First-principles data

Al$_2$Ge$_4$O$_{11}$ (P$\bar{1}$), on the lattice of Al2Si4O11 | r²SCAN+D3(BJ) | calculated smallest valence-to-conduction band gap at the same k-point: 2.998 eV
Cs2TiBr5I (I4mm), -1% biaxial strain in the (110) plane | r²SCANh+SOC | calculated smallest valence-to-conduction band gap at the same k-point: 1.877 eV | strain-induced change in total energy: 0.411 meV atom⁻¹ | average in-plane normal stress (+ tensile, − compressive): -0.185 GPa
ordered In$_{0.125}$Al$_{0.875}$N (P3m1) | hybrid DFT (HSE06) | calculated smallest valence-to-conduction band gap at the same k-point: 2.614 eV
SbAsN$_6$ (R3) | hybrid DFT (HSE06) | calculated smallest valence-to-conduction band gap at the same k-point: 1.899 eV